Simulation summary

Task: estimate the r2SCAN+rVV10 result for a free-standing (111) slab of polar orthorhombic (Pca21) Hf0.5Zr0.5O2 with 4 cation layers (polar axis c, Hf and Zr in alternate planes, with 4 H2O taken up on each face and 1 × (H⁺ taken off on the positive face and H⁺ added on the negative face) per 45 Å² cell) (remark: not checked against measurements).
Answer: surface stress along the cell's 7.14 Å edge (positive if tensile) 1.19 N/m, surface stress perpendicular to the cell's 7.14 Å edge (positive if tensile) 0.33 N/m and magnitude of the shear surface stress along the cell's 7.14 Å edge 0.07 N/m

Task: estimate the r2SCAN+rVV10 on r2SCAN geometries result for a single Cu interstitial in silicon-rich amorphous SiN:H with 13% H content (Fermi level at mid-gap) (remark: not checked against measurements; the glass is a bond-switching model).
Answer: most stable charge state 1 e

Task: estimate the DFT (r2SCAN) result for Hf0.5Zr0.5O2 with the monoclinic P21/c structure and 12.5% cationic substitution by Te (stress-free, one quasi-random Hf14Zr14Te4O64 cell) (remark: not checked against measurements).
Answer: energy relative to the polar Pca21 phase -54.0 meV per formula unit

Task: estimate the r2SCAN+rVV10//rev-vdW-DF2 result for the reaction Mo(N(CH3)2)2(NH2)* → Mo(N(CH3)2)2(NH)* + H* on Mo/N-terminated β-Mo2N(001) (remark: this method puts whole depositions too far uphill).
Answer: reaction energy (each species adsorbed separately) -0.34 eV

Task: estimate the r2SCAN+rVV10 result for the reaction BuSH → SBu* + H* (by S-H scission, opening one of the surface's Si-N bonds; BuSH = butanethiol) on β-Si3N4(0001) with 6.0 × 10¹⁴ cm⁻² OH and 6.0 × 10¹⁴ cm⁻² NH (1.50 nm² cell) (remark: the slab has a lower form).
Answer: H-N distance at the transition state (a bond that the reaction forms) 1.03 Å, S-Si distance at the transition state (a bond that the reaction forms) 2.99 Å, S-H distance at the transition state (a bond that the reaction breaks) 2.68 Å, N-Si distance at the transition state (a bond that the reaction breaks) 1.93 Å and lower bound on the transition state's imaginary frequency 109 cm-1

Task: estimate the ωB97X-D3(BJ) result for the reactant complex of the gas-phase oxidative addition Rh(acac)(CO) + HCl → RhH(acac)Cl(CO) (singlet; acac: acetylacetonate).
Answer: entropy at 298 K and 1 bar relative to the separated reactants -140.1 J/(mol K) and total Hirshfeld charge on the first reactant's atoms -0.17 e

Q: What does DD-PBE0 on HSE06 geometries give for P at the Si position complexed with C at the Si position in α-quartz silicon(IV) oxide (No. 154) (charge 0, spin 1/2, about C1 symmetry) (remark: this charge is never the stable one)?
A: The net spin on all the C atoms is 0.68 electrons, the net spin on all the O atoms is 0.30 electrons, the net spin on all the P atoms is 0.00 electrons and the net spin on all the Si atoms is 0.02 electrons.

Task: estimate the DFT (PBEsol) result for wurtzite AlN with Y on 33.3% of the cation sites ((0001) film at -1% biaxial strain, one quasi-random Al32Y16N48 cell) (remark: not checked against measurements).
Answer: lattice constant a 3.317 Å and lattice constant c 5.211 Å

Q: What does ωB97M-V/SMD//B3LYP-D4 with 12 explicit outer waters give for [SnCl3(OH)]2− in water (seesaw, singlet) (remark: a species often fell apart among outer waters)?
A: The total intrinsic atomic orbital charge on the outer waters is -0.53 e.

Task: estimate the LAK on r2SCAN geometries result for an O atom (bonded to 2 In and 1 Zn at 1.90 to 2.10 Å) in amorphous InGaZnO4 with a low mass density of 4.75 g cm⁻³ (defect-free, quenched sample 6) (remark: such values missed their lab check; a learned potential made the glass).
Answer: quadrupole coupling C_Q of ¹⁷O 4.68 MHz

Q: What does rev-vdW-DF2//r2SCAN+rVV10 give for the etch step (*Si)CF3 + HF(g) → *SiF + CHF3(g) (HF breaking the last C-Si back bond; once the site has reacted with 2 F2; C in place of the reacting Si atom) on fluorine-passivated Si(100)-2×1 surface with one fluorine atom on each dimer atom (1.18 nm² cell) (remark: not checked against measurements)?
A: The adsorption energy before reaction (negative if bound) is -0.29 eV.

Q: What does B2GP-PLYP-D3(BJ)//ωB97X-D3(BJ) give for the gas-phase ion-pair formation e⁻ + Se(SiMe3)2 → Se(SiMe3)⁻ + SiMe3⁺ + e⁻ (remark: not checked against measurements)?
A: The thermochemical threshold energy at 0 K is 7.34 eV.

Q: What does optB88-vdW//r2SCAN+rVV10 give for the reaction HfCl4 → HfCl3* + Cl* on Ru(0001) + (2×2)-O_hcp at θ = 1/4 (1.01 nm² cell) (remark: r2SCAN+rVV10 missed its lab check on barriers)?
A: The activation barrier (from the adsorbed state) is 0.43 eV and the transition-state energy (relative to the separated reactants) is -1.90 eV.

Q: What does CCSD(T)//ωB97X-D3(BJ) give for the vapor-phase conversion of TiF4 and SiH2Cl2 into TiHF3 and SiHCl2F by exchange of ligands (remark: not checked against measurements)?
A: The reaction enthalpy at 298 K is 48.8 kJ/mol.

Task: estimate the r2SCAN+rVV10 result for the reaction InMe3 → InMe2* + Me* (InMe3 = trimethylindium) at a full inhibitor layer of (dimethylamino)trimethylsilane (bound by SiMe3(NMe2) → SiC5H14N* + ½ H2; 2.0 per nm²) on clean Mo(110) (1.54 nm² cell) (remark: not checked against measurements; the inhibitors move aside, over an unknown barrier; the top may be a constrained point on the way into the layer).
Answer: transition-state energy (relative to the separated reactants) 0.12 eV

Q: What does HSE06 ΔSCF on r2SCAN+rVV10 geometries give for a C atom (in C8H25MoN4; bonded to 3 H and N; one of 8 alike) of reacted Mo(NMe2)4 (turned into C8H25MoN4 (with H from the slab, on O)) on OH-terminated amorphous Al2O3 (7.2 OH nm⁻²) (coverage 0.90 per nm²) (remark: its lab check passed, but had no case like this; one small patch, and a learned potential made the glass; the surface is metastable, as it has a lower form; other products may be lower)?
A: The core-level C 1s binding energy (from the vacuum level of the adsorbate-free surface, calibrated to one measured line) is 291.32 eV.

Task: estimate the rev-vdW-DF2//r2SCAN+rVV10 result for SiH3(NMe2) adsorbed on bare bixbyite In2O3(111) (coverage 0.56 per nm², reacted: split into SiC2H8N (on In and O) and H (on O), 1 Si-H bond opened) (remark: not checked against measurements; electrons probably enter the slab's conduction band, so it's sensitive to the cell and method; other products may be lower).
Answer: reactive adsorption energy from the gas (negative if exothermic) -3.29 eV

Q: What does optB88-vdW on rev-vdW-DF2 geometries give for an ordered monolayer of the phosphonic acid C4H11O3P (R-PO(OH)2 → RPO3H* + ½ H2, R = butyl) on bare Co(0001) (4.76 molecules per nm², 1 per cell) (remark: not checked against measurements; uncertain by about 0.2 μB)?
A: The change in the ferromagnetic slab's spin moment on coating is 0.0 μB per molecule.

Q: What does transition-state theory on r2SCAN+rVV10 give for one Kr atom in porous organosilicate glass (SiCOH) with a CH3:Si ratio of 2:3 (Si27C18O45H54 model) (at one cell's bottleneck, centred 2.49 Å from the nearest atom of the undisturbed glass, closest contact Kr to H 2.95 Å) (remark: not checked against measurements; the glass is a bond-switching model; uncertain by an order of magnitude or more; a real film may be far more permeable)?
A: The log10 of the permeability in mol/(m s Pa) (that cell's, dilute gas, 25 °C) is -11.9, the log10 of the permeability in mol/(m s Pa) (that cell's, dilute gas, 200 °C) is -12.5 and the log10 of the permeability in mol/(m s Pa) (that cell's, dilute gas, 400 °C) is -12.8.

Q: What does vdW-DF2 give for TaCl5 adsorbed on TiN(111) with a full monolayer of NH at the next N lattice sites (coverage 1.08 per nm², intact) (remark: not checked against measurements; an idealized termination)?
A: The adsorption energy (negative if bound) is -0.96 eV.

Q: What does r2SCAN+rVV10 give for the reaction Si-O + H2O → Si-OH + H-O of one molecule with one Si-O bond in FSG (SiOF) with 7 at.% F (modeled as Si36F8O68) (at one 1.63 Å bond picked for a low transition state and for a low product, with the attacked Si bonded to 4 O, and the leaving O to 2 Si at an angle of 123° to the bond, with the molecule beside it, before it reacts) (remark: the glass is a bond-switching model)?
A: The distance from the attacked Si to the leaving O is 1.62 Å, the distance from the attacked Si to the molecule's O is 3.15 Å, the distance from the molecule's O to the transferred H is 0.97 Å and the distance from the leaving O to the transferred H is 3.42 Å.

Q: What does DFT (r2SCAN) give for a vacancy of Ga in zinc-blende GaP (F-43m) (in its lowest form at each charge) (remark: not checked against measurements)?
A: The relaxation volume (charge -2, Fermi level at the valence band top) is -11.0 Å³, the relaxation volume (charge -2, Fermi level at the conduction band bottom) is -4.8 Å³, the slope of the formation energy with tensile biaxial strain in the (001) plane (charge -2, Fermi level at the valence band top) is 69 meV/%, the slope of the formation energy with tensile strain under uniaxial stress along [110] (charge -2, Fermi level at the valence band top, minimum over orientations) is 12 meV/% and the slope of the formation energy with tensile strain under uniaxial stress along [110] (charge -2, Fermi level at the valence band top, maximum over orientations) is 56 meV/%.

Q: What does HISS give for Sn_Ga with an additional H near the a-SiO2/a-InGaZnO4 interface, model 2 (3.9 Å into the amorphous InGaZnO4 from interface 1) (remark: one site in one model; not checked against measurements)?
A: The binding energy (positive if bound) relative to a free H atom (Fermi level at the VBM of amorphous InGaZnO4) is 5.96 eV, the binding energy (positive if bound) relative to a free H atom (Fermi level at mid-gap of amorphous InGaZnO4) is 4.18 eV and the binding energy (positive if bound) relative to a free H atom (Fermi level at the CBM of amorphous InGaZnO4) is 2.41 eV.

Q: What does DFT (r2SCAN) give for fcc Al(111) with one adsorbed Al atom per cell (111 Å² surface cell)?
A: The mean Al-Al bond length between added atoms and the substrate is 2.67 Å.